With HSE, we obtain for neutral Si_Hf in HfGeSi2O8 [Immm] (48 atoms per supercell, pure elements as reference) (remark: doubtful: it includes the strain energy of another functional's geometry) a ΔEf of 1.88 eV. With vdW-DF, we obtain for the (10-10) facet of TiNi2Si6 [P-3m1] (t_film = 9.6 Å) (remark: doubtful: it includes the strain energy of another functional's geometry) a surface energy γ of 1.17 J/m². With r²SCAN, we obtain for Ba substituting for K (12-fold site) in K3ScV2O8 [P-3m1] (11.1% Ba) a calculated largest energy gap near the Fermi level of 3.464 eV and a calculated highest occupied to lowest unoccupied eigenvalue gap of 0.000 eV. With r²SCAN, we obtain for neutral Ga_i in Ba2AgGa4Ge3 [P-4m2] (periodic cell with 30 atoms) a largest atomic shift in the host crystal of 2.434 Å. Calculations on neutral Ti_Au in Ti3AuC [Cmcm] (periodic cell with 30 atoms) with r²SCAN yield a DOS near EF (about ±0.4 eV) of 0.764 states/eV per atom. With GGA-PBEsol, we obtain for W_Hf in Hf6Zr2N [Fm-3m] (1/24 substitution) a DOS near EF (about ±0.4 eV) of 1.045 states/eV per atom. Calculations on the (100) surface of PdCu8 [I4/mmm] (3.8 Å film) with r²SCAN yield a ⟨dNN⟩ of 2.441 Å, a vertical distance between the film's topmost and bottommost nuclei of 2.420 Å and a min. internuclear distance of 2.376 Å. With MS0, we obtain for the (11-20) surface of Ni2Cu2Al3 [R3m] (6.7 Å film) (remark: doubtful: it includes the strain energy of another functional's geometry) a surface energy γ of 1.46 J/m². Calculations on the (0 1 0) facet of TiPtSi2 [Pmn21] (t_film = 11.1 Å) with PET-OMat-S (machine-learned potential) yield a surface energy γ of 1.55 J/m². With r²SCAN, we obtain for Zr12N15Br [R3] a unit-cell parameter a of 9.959 Å and a c of 12.16 Å. With HSE, we obtain for the (11-20) facet of KZnP [P-6m2] (t_film = 10.1 Å) a surface energy γ of 0.53 J/m². Calculations on a neutral H interstitial in AgCuO2 [P63/mmc] (32-atom cell, from the pure elements) with vdW-DF-cx (remark: doubtful: it includes the strain energy of another functional's geometry) yield a ΔEf of -0.49 eV. Calculations on Pb_Al (next to 6 Al, 2 Cu, 4 Ni and 2 Pt) in PtNi2Cu3Al6 [Fmm2] (1/12 substitution) with HSE yield a DOS near EF (about ±0.4 eV) of 0.183 states/eV per atom. With GGA-PBEsol, we obtain for a neutral H interstitial in SrIrRhO6 [P312] (27-atom cell) a DOS near EF (about ±0.4 eV) of 0.658 states/eV per atom, a spin polarization around the Fermi energy of 3.86 %, a M_tot per cell of 3.074 Bohr magnetons and a maximum local spin moment of 0.444 Bohr magnetons. Calculations on Co2Ni3As2 [Ibam] with GGA-PBEsol (remark: without LO-TO splitting) yield a highest optical phonon frequency at Γ of 340 cm-1. Calculations on the (1 0 0) facet of Nb4WSi3 [I4/mcm] (t_film = 9.9 Å) with HSE yield an electron work function of 4.27 eV.